| Formula | Symmetry | Case | Theory | Remark | Result |
|---|---|---|---|---|---|
| ditantalum carbide | P-3m1 | Cu impurity, chemical potentials bounded by the elemental phases or spontaneous vacancy formation, competing compounds not considered | RPBE on r2SCAN geometries | the same calculation in r2SCAN missed its lab check | activation energy for Ta-vacancy-mediated diffusion at equilibrium under Ta-rich conditions, referenced to the most stable site 7.37 eV; equilibrium E$_{a}$ for Ta-vacancy-assisted diffusion from the ground-state site, C-rich 6.38 eV |
| tantalum disilicide | P6$_{2}$22 | Cu impurity, chemical potentials bounded by the elemental phases or spontaneous vacancy formation, competing compounds not considered | PBEsol on r2SCAN geometries | the same calculation in r2SCAN missed its lab check; this route is in doubt | activation energy for Ta-vacancy-mediated diffusion at equilibrium under Ta-rich conditions, referenced to the most stable site 11.61 eV; equilibrium E$_{a}$ for Ta-vacancy-assisted diffusion from the ground-state site, Si-rich 7.25 eV |